Computed values

W in Im-3m, interstitial H at the 1/2⟨111⟩ 71° mixed dislocation, Burgers vector 1/2⟨111⟩, line along ⟨111⟩, glide plane (110), one defect per 8.2 Å of line by GGA-PBEsol -> distance between H and its closest neighboring atom in the bulk 1.83 Å, Löwdin partial charge of H in bulk material -0.12 e
palladium (Pd) in Fm-3m, H on an interstitial site at the 90° (edge) 1/2⟨110⟩ dislocation, b = 1/2⟨110⟩, line direction ⟨112⟩, slip plane (111), defect spacing of 9.5 Å along the line by GGA-PBEsol -> nearest-neighbor distance of H at the dislocation core 1.84 Å, q_Löwdin(H) at the dislocation core -0.11 e, distance from the dislocation core center to the most stable site 5.3 Å, excess Voronoi volume of its most stable site in the clean dislocation core 4.9 %
silicon (Si) in Fd-3m, hydrogen interstitial at the 90° Shockley partial, Burgers vector 1/6⟨112⟩, line along ⟨110⟩, glide plane (111), core structure: glide set, with the double-period reconstruction, one defect per 15.4 Å of line by r2SCAN meta-GGA -> shortest interatomic distance to H at the core in charge state +1 1.62 Å, net atomic charge of H at the dislocation core from Löwdin population analysis, charge state +1 -0.09 e, lowest-energy site to core center distance (q = +1) 1.7 Å, excess Voronoi volume of its most stable site in the clean dislocation core, for charge state +1 -0.5 %